Simulation summary

crystal; space group; theory; mean distance from Ni to its 2 nearest neighbours [Å]; mean distance from Co to its 2 nearest neighbours [Å]
Co1 Ni2 S2 Sn2; C2/m; DFT-PBEsol; 2.159; 2.159
Co2NiSn2S2; C2/m; DFT-PBEsol; 2.152; 2.143